Computed values

compound & space group & system & theory & remark & result \\
\hline
monoclinic Mo₃VS₆Se₂ & Cm & neutral vacancy on the Mo sublattice (v_Mo) (next to 2 S and 4 Se), 24-atom cell & mBEEF & doubtful: the cell, or its vacuum, may be too small for this result & mean density of states in a window of roughly ±0.4 eV centred on EF 0.390 states/eV per atom \\
hexagonal TiIr₃ (101̄0) surface & P6₃/mmc & 9.5 Å film & HSE06 & doubtful: it includes the strain energy of another functional's geometry & surface energy 2.92 J/m² \\
orthorhombic CoCrAs₂ & Pmn2₁ & - & PBEsol+SOC & - & magnetic moment per atom 0.73 μ_B/atom \\
Ru5Ir & P-62m & - & PET-OMat-S (machine-learned potential) & - & elastic stiffness coefficient c44 152.2 GPa; Voigt-Reuss-Hill Poisson ratio ν_VRH 0.260; vL (polycrystal) 6.264 km/s; transverse acoustic velocity vT in polycrystalline form 3.570 km/s; elastic Debye temperature θD 491.6 K \\
trigonal NbWSi₃C₅ & P3m1 & B incorporated on the C sublattice (BC) (site 4 of 5), 1 in 20 & HSE12 & - & mean density of states in a window of roughly ±0.4 eV centred on EF 0.192 states/eV per atom \\
cubic Ti₆Al₂O & Fm3̄m & neutral vacancy on the O sublattice (VO), 36-atom cell, from the pure elements & MACE-MPA-0 (machine-learned potential) & - & formation energy E_f 5.53 eV \\
hexagonal Laves phase YbOs₂ & - & Ta incorporated on the Yb sublattice (TaYb), 1 in 12 & PET-OMat-S (machine-learned potential) & - & substitution energy 1.10 eV \\
tetragonal Li₂VF₆ & P4₂/mnm & neutral vacancy on the Li sublattice (v_Li), 36-atom cell & HSE06 & - & net spin magnetisation per cell 3 Bohr magnetons; maximum local spin moment 0.968 Bohr magnetons \\